Computed values

amorphous SiO2 with 1.4 free OH per nm², reaction Si* + Htfac(g) → Si(tfac)* + H* (on O) (tfac = trifluoroacetylacetonate) at a top Si atom (originally bonded to 4 O), 1.45 nm² cell by HSE06-D3(BJ)//r2SCAN+rVV10 (remark: not checked against measurements; one patch of a glass that a learned potential made; the site is in a strained three-membered ring; the surface is metastable, as it has a lower form) → reaction energy for uptake of the ligand -1.72 eV